1. monoclinic Ba2AlGeP (space group P2_1/m), using the Ba2AlSnP cell parameters: PBEsol GH 11.43 GPa, VRH-averaged elastic modulus E 29.11 GPa, Voigt-Reuss-Hill Poisson ratio ν_VRH 0.274, vL (polycrystal) 3.030 km s⁻¹, polycrystalline shear wave velocity 1.692 km s⁻¹
2. SrRuFeO6 (space group P-31c): PBEsol (remark: doubtful) GH 44.58 GPa, VRH-averaged elastic modulus E 117.4 GPa, highest phonon frequency at q = 0 for the cell used in the calculation 658.8 cm^-1, maximum spin magnetic moment on a single atom 1.718 μ_B, Voigt-Reuss-Hill Poisson ratio ν_VRH 0.317, vL (polycrystal) 5.814 km s⁻¹
3. orthorhombic Ir3AgCu4 (space group Pmm2): SevenNet-l3i5 (machine-learned potential) GH 48.53 GPa, VRH-averaged elastic modulus E 134.0 GPa, Voigt-Reuss-Hill Poisson ratio ν_VRH 0.380, vL (polycrystal) 4.227 km s⁻¹, polycrystalline shear wave velocity 1.858 km s⁻¹, elastic Debye temperature θD 260.0 K
4. tetragonal Hf4Fe3Ir (space group P4/mmm): MACE-MPA-0 (machine-learned potential) GH 67.76 GPa, VRH-averaged elastic modulus E 176.6 GPa, elastic constant C11 235.7 GPa, elastic constant C12 94.58 GPa, elastic constant C13 112.2 GPa, elastic constant C33 233.6 GPa
5. GdInCl6 (space group C2/c): MACE-MPA-0+D3(BJ) (machine-learned potential) GH 6.43 GPa, VRH-averaged elastic modulus E 15.79 GPa, Voigt-Reuss-Hill Poisson ratio ν_VRH 0.228
6. tetragonal ordered MgS0.5Te0.5 (space group I-42d): PET-MAD-S 1.6+D3(BJ) (machine-learned potential) GH 16.39 GPa, VRH-averaged elastic modulus E 44.08 GPa, elastic constant C11 60.17 GPa, elastic constant C12 41.13 GPa, elastic constant C13 41.16 GPa, elastic constant C33 58.90 GPa
7. RuRhCo (space group P3m1): PET-OMat-S (machine-learned potential) GH 124.0 GPa, VRH-averaged elastic modulus E 309.6 GPa, elastic constant C11 394.2 GPa, elastic constant C12 118.3 GPa, elastic constant C13 106.1 GPa, elastic constant C33 392.7 GPa
8. Nb2Ir2GaBi (space group I-42d), on the lattice of Nb2Co2GaBi: r2SCAN GH 86.15 GPa, VRH-averaged elastic modulus E 237.5 GPa, elastic constant C11 425.6 GPa, elastic constant C12 275.3 GPa, elastic constant C13 275.3 GPa